First-principles data

[LAK] Hf2PdCu (space group #123): electronic DOS in a window of about ±0.2 eV centered on the Fermi energy = 0.838 states/eV per atom, average Fermi velocity = 3.578 10⁵ m/s
[r²SCAN] Ga2Al2N3P (space group #156), +2.4% uniaxial strain along [1-100]: electronic DOS in a window of about ±0.2 eV centered on the Fermi energy = 0.034 states/eV per atom, strain energy per atom = 5.238 meV/atom, uniaxial stress (tension positive) = 5.525 GPa
[PBEsol] Mo2RhPt (space group #47): electronic DOS in a window of about ±0.2 eV centered on the Fermi energy = 0.729 states/eV per atom, average Fermi velocity = 4.334 10⁵ m/s, Hill shear modulus = 165.0 GPa, Young's modulus E in the Hill approximation = 418.3 GPa, direction-averaged Drude plasma frequency = 6.182 eV, ⟨ρλ⟩ (orientational average) = 8.097 10⁻¹⁶ Ω m²
[r²SCAN+rVV10] Zr2MoS6 (space group #12): electronic DOS in a window of about ±0.2 eV centered on the Fermi energy = 0.344 states/eV per atom, spin polarisation near the Fermi level = 99.83 %, largest local spin magnetic moment μ_spin = 1.515 μ_B
[r²SCAN+rVV10] WZnAl2 (space group I-4m2): electronic DOS in a window of about ±0.2 eV centered on the Fermi energy = 0.124 states/eV per atom
[SG4] Pt6AgSb (space group Fm-3m), on the lattice of Pt6CuSb: electronic DOS in a window of about ±0.2 eV centered on the Fermi energy = 0.709 states/eV per atom
[PBEsol] Ti2Co3Al (space group #166), on the lattice of Sc2Co3Al: electronic DOS in a window of about ±0.2 eV centered on the Fermi energy = 0.995 states/eV per atom
[r²SCAN] TiMoCu2 (space group #44): electronic DOS in a window of about ±0.2 eV centered on the Fermi energy = 1.025 states/eV per atom, average Fermi velocity = 2.005 10⁵ m/s, direction-averaged Drude plasma frequency = 3.508 eV, ⟨ρλ⟩ (orientational average) = 11.47 10⁻¹⁶ Ω m²
[HISS] TaRu4Al3 (space group #123): electronic DOS in a window of about ±0.2 eV centered on the Fermi energy = 0.239 states/eV per atom
[optB86b-vdW] MgHfPtZn (space group F-43m): electronic DOS in a window of about ±0.2 eV centered on the Fermi energy = 0.464 states/eV per atom, average Fermi velocity = 4.367 10⁵ m/s, Hill shear modulus = 47.78 GPa, Young's modulus E in the Hill approximation = 127.8 GPa, stiffness matrix element C11 = 162.4 GPa, stiffness matrix element C12 = 115.1 GPa
[r²SCAN+rVV10] Nb2RuNi (space group #123), on the lattice of W2RuNi: electronic DOS in a window of about ±0.2 eV centered on the Fermi energy = 0.762 states/eV per atom, average Fermi velocity = 5.783 10⁵ m/s, largest local spin magnetic moment μ_spin = 0.000 μ_B
[LDA+SOC] MnCoNiIn (space group F-43m): electronic DOS in a window of about ±0.2 eV centered on the Fermi energy = 0.616 states/eV per atom, largest local spin magnetic moment μ_spin = 3.220 μ_B, maximum on-site orbital magnetic moment (absolute value) = 0.059 μ_B
[HISS] InSb (space group #87): electronic DOS in a window of about ±0.2 eV centered on the Fermi energy = 0.420 states/eV per atom
[rev-vdW-DF2+SOC] Si3Te4 (space group R-3m) (remark: doubtful): electronic DOS in a window of about ±0.2 eV centered on the Fermi energy = 0.487 states/eV per atom
[LDA] FePt (space group #38): electronic DOS in a window of about ±0.2 eV centered on the Fermi energy = 0.887 states/eV per atom, spin polarisation near the Fermi level = -61.35 %, largest local spin magnetic moment μ_spin = 2.941 μ_B [observed: FePt (CuAuI type, P4/mmm): ordered moment = 2.8 μB (for Fe, 300 K, atomically ordered)]
[MN15-L] HfMo2SiC4 (space group #156), on the lattice of TiMo2SiC4: electronic DOS in a window of about ±0.2 eV centered on the Fermi energy = 0.192 states/eV per atom
[PBEsol] SrNiRuGe2 (space group #119), -1.5% biaxial strain in the (001) plane: electronic DOS in a window of about ±0.2 eV centered on the Fermi energy = 0.356 states/eV per atom, strain energy per atom = 4.464 meV/atom, mean biaxial stress (tension positive) = -2.647 GPa
[r²SCAN+SOC] RbNaIn2Si2 (space group P4mm): electronic DOS in a window of about ±0.2 eV centered on the Fermi energy = 0.158 states/eV per atom
[vdW-DF2] TiPtSe3Te (space group #156), on the lattice of HfPtSe3Te: electronic DOS in a window of about ±0.2 eV centered on the Fermi energy = 0.550 states/eV per atom
[LDA] SrTi2N3 (space group #71): electronic DOS in a window of about ±0.2 eV centered on the Fermi energy = 0.355 states/eV per atom
[LDA] β-ZrSi: electronic DOS in a window of about ±0.2 eV centered on the Fermi energy = 0.291 states/eV per atom, average Fermi velocity = 4.874 10⁵ m/s, direction-averaged Drude plasma frequency = 3.563 eV, ⟨ρλ⟩ (orientational average) = 23.48 10⁻¹⁶ Ω m²
[WC] YbHgSn (space group #186), -2% biaxial strain in the (0001) plane (remark: doubtful): electronic DOS in a window of about ±0.2 eV centered on the Fermi energy = 0.517 states/eV per atom
[PBEsol] ScTa3Zr2 (space group #189): electronic DOS in a window of about ±0.2 eV centered on the Fermi energy = 1.286 states/eV per atom
[LDA] Pd2Si (space group #129): electronic DOS in a window of about ±0.2 eV centered on the Fermi energy = 0.140 states/eV per atom